Simulation summary

At the PBE level, a sheet of W2Se3S (+1% uniaxial strain along a shortest lattice vector) shows a calculated energy gap of 1.54 eV.
At the PBE level, Ba2Zr2N3F3 (space group Cm) (on the lattice of Ba2Ti2N3F3) shows a calculated energy gap of 0.00 eV.
At the RPBE level, Pt2Ni2SiGe3 (space group Pm) (+2.4% uniaxial strain along [010]) shows a calculated energy gap of 0.00 eV.
At the r2SCAN level, CdSnSb2 (space group R3m) shows a calculated energy gap of 0.00 eV.